ordered W1.5Mo1.5Ni (P4mm); r2SCAN; stiffness matrix element C33: 313.9 GPa; stiffness matrix element C44: 148.0 GPa; polycrystalline Poisson's ratio ν (Hill average): 0.368
Cl2HK (R-3m); AM05; stiffness matrix element C33: 20.96 GPa; stiffness matrix element C44: 1.60 GPa; polycrystalline Poisson's ratio ν (Hill average): 0.390; longitudinal sound velocity vl (polycrystalline): 3.031 km s⁻¹; S-wave velocity of the polycrystalline material: 1.288 km s⁻¹; θD from elastic constants: 136.7 K